Simulation summary

According to r2SCAN meta-GGA, a Ge monovacancy neighboring an O monovacancy in alpha-quartz GeO2 (charge -2) (remark: such values missed their lab check; an unsure alignment) has an initial-state O 1s binding-energy shift from the perfect crystal (one atom 6.4 Å from the defect's centre) of -1.65 eV and an initial-state O 1s binding-energy shift from the perfect crystal (one atom 6.8 Å from the defect's centre) of -1.54 eV. According to r2SCAN meta-GGA, a La-for-Hf substitution neighboring a S-for-O substitution in m-HfO2 (charge +1, on the O site with 3 Hf at 2.04 to 2.14 Å) (remark: such values missed their lab check) has an initial-state O 1s binding-energy shift from the perfect crystal (one atom 4.3 Å from the defect's centre) of 0.47 eV, an initial-state O 1s binding-energy shift from the perfect crystal (one atom 4.5 Å from the defect's centre) of 0.65 eV and an initial-state O 1s binding-energy shift from the perfect crystal (one atom 5.1 Å from the defect's centre) of 0.39 eV. At the r2SCAN meta-GGA level, a N-for-O substitution neighboring an Y-for-Zr substitution in HfZrO4 in Pc, monoclinic (polar orthorhombic phase, Hf and Zr in alternate (001) planes, charge +2, on the O site with 2 Hf at 2.04 to 2.13 Å and 1 Zr at 2.17 Å) (remark: such values missed their lab check) shows an initial-state O 1s binding-energy shift from the perfect crystal (one atom 2.2 Å from the defect's centre) of 2.65 eV, an initial-state O 1s binding-energy shift from the perfect crystal (one atom 2.3 Å from the defect's centre) of 0.43 eV, an initial-state O 1s binding-energy shift from the perfect crystal (one atom 2.5 Å from the defect's centre) of 0.06 eV, an initial-state O 1s binding-energy shift from the perfect crystal (one atom 2.6 Å from the defect's centre) of 0.54 eV, an initial-state O 1s binding-energy shift from the perfect crystal (one atom 2.8 Å from the defect's centre, the lower in value of 2 sorts there) of -0.02 eV and an initial-state O 1s binding-energy shift from the perfect crystal (one atom 2.8 Å from the defect's centre, the higher in value of 2 sorts there) of 2.55 eV. According to r2SCAN meta-GGA, a Hf-for-Zr substitution neighboring a Ti-for-Zr substitution in monoclinic ZrO2 in P2_1/c, monoclinic (charge 0) (remark: such values missed their lab check) has an initial-state O 1s binding-energy shift from the perfect crystal (one atom 1.2 Å from the defect's centre) of -0.05 eV, an initial-state O 1s binding-energy shift from the perfect crystal (one atom 1.5 Å from the defect's centre) of -0.15 eV, an initial-state O 1s binding-energy shift from the perfect crystal (one atom 2.3 Å from the defect's centre) of 0.37 eV, an initial-state O 1s binding-energy shift from the perfect crystal (mean over 2 atoms 2.7 Å from the defect's centre) of -0.01 eV, an initial-state O 1s binding-energy shift from the perfect crystal (one atom 2.8 Å from the defect's centre) of 0.17 eV and an initial-state O 1s binding-energy shift from the perfect crystal (one atom 2.9 Å from the defect's centre) of -0.07 eV.